Computed values

With r2SCAN+rVV10, we obtain for a neutral Ga atom on In's site in clean (2×2)-reconstructed InP(111)A surface (1.80 nm² cell) (remark: this method missed its lab check) a segregation energy from the fifth atomic layer to the top atomic layer (negative if favourable) of 0.05 eV and a segregation energy E_seg in the third atomic layer relative to the fifth (negative if favourable) of -0.03 eV.